BaPCl (Cc), S substituting for Cl, under -3% of biaxial strain in the (001) plane (on the ordered crystal's own axes), 12.5% S by HSE06@PBE (remark: doubtful) -> net spin moment of the cell 1 μB
GaSe, substitutional Fe on the Ga site in a sheet, 1 out of 18 by PBEsol -> net spin moment of the cell 3 μB, largest spin moment on one atom 2.560 μB
CaH12O6Br2 (P321), neutral Br vacancy, 42-atom cell by r²SCAN -> net spin moment of the cell 0.926 μB, largest spin moment on one atom 0.021 μB
InGa3Te2Se2 (No. 156), substitutional As on the Se site (site 1 of 2), dopant: As, 12.5% by PBE+D3(BJ) (remark: doubtful: the moment doesn't fit the electron count, so bands are partly filled on this k-mesh) -> net spin moment of the cell 0.549 μB, largest spin moment on one atom 0.040 μB
Hf3SSe5 (No. 156), neutral Se-site vacancy (site 3 of 5), 63-site supercell by PBE (remark: doubtful: the moment doesn't fit the electron count, so bands are partly filled on this k-mesh) -> net spin moment of the cell 0.630 μB, largest spin moment on one atom 0.107 μB
rutile TiO2 (No. 136), substitutional Cl on the O site, 1 out of 16 by PBE (remark: doubtful) -> net spin moment of the cell 0.499 μB, largest spin moment on one atom 0.164 μB
Mg2Zn3O5 (No. 44), substitutional Ni on the Zn site (site 2 of 2), 1 out of 9 by PBEsol -> net spin moment of the cell 2 μB, largest spin moment on one atom 1.529 μB
Ga4Te3S (No. 156), substitutional Bi on the S site, 1 out of 4 by WC (remark: doubtful: the moment doesn't fit the electron count, so bands are partly filled on this k-mesh) -> net spin moment of the cell 0.500 μB, largest spin moment on one atom 0.036 μB
MgBi2TiS6 (R3), Zn substituting for Bi (site 2 of 2), 1 in 6 by PBE (remark: doubtful) -> net spin moment of the cell 0.001 μB, largest spin moment on one atom 0.000 μB
wurtzite InN (No. 186), substitutional C on the N site, dopant: C, 12.5% by LDA (remark: doubtful) -> net spin moment of the cell 0.175 μB, largest spin moment on one atom 0.080 μB
BaTiO3 (No. 25), substitutional C on the O site (site 1 of 3), +1.5% equibiaxial strain parallel to (100), C doping level 16.7% by PBE (remark: doubtful: the moment doesn't fit the electron count, so bands are partly filled on this k-mesh) -> net spin moment of the cell 1.775 μB, largest spin moment on one atom 0.417 μB
ilmenite KSbO3, substitutional Mo on the Sb site, 1 out of 8 by PBE -> net spin moment of the cell 1 μB